* HfNiGa [P-62m, no. 189], r2SCAN structure: r2SCAN + SOC + Boltzmann transport with a constant mean free path (remark: the same calculation in r2SCAN missed its lab check; may not be converged; so anisotropic that a polycrystal's value can lie far from the mean; numerically unsure, as it hardly conducts in one direction) apparent carrier density from the size of the mean Hall coefficient at 295 K 0.111 ×10²² cm⁻³
* Sr3Hg2 [P4/mbm, no. 127], r2SCAN structure: HSE06 + Boltzmann transport with a constant mean free path (remark: the same calculation in r2SCAN missed its lab check; a lower, magnetic state may exist; the mean Hall coefficient's sign depends on the scattering that is assumed) apparent carrier density from the size of the mean Hall coefficient at 295 K 3.31 ×10²² cm⁻³, Hall mobility at 295 K per nm of mean free path 0.835 cm²/(V s)
* La3V2N6 [I4/mmm, no. 139], r2SCAN structure: HSE06 + Boltzmann transport with a constant mean free path (remark: the same calculation in r2SCAN missed its lab check; so anisotropic that a polycrystal's value can lie far from the mean; numerically unsure, as it hardly conducts in one direction) apparent carrier density from the size of the mean Hall coefficient at 295 K 0.820 ×10²² cm⁻³
* α-ThSi2-type lanthanum disilicide, r2SCAN structure: HSE06 + Boltzmann transport with a constant mean free path (remark: the same calculation in r2SCAN missed its lab check) apparent carrier density from the size of the mean Hall coefficient at 295 K 7.05 ×10²² cm⁻³, Hall mobility at 295 K per nm of mean free path 0.601 cm²/(V s)